First-principles data

La2AuGa (Amm2)
functional: r²SCAN
unscreened plasma energy of free electrons: 2.91 eV
least unscreened plasma energy over polarisations: 2.26 eV
lowest plasmon: 12.20 eV
plasmonic quality −ε1/ε2 at 633 nm: 0.25
sunlight absorbed by an opaque piece: 41 %
daylight through a 10 nm film: 30 %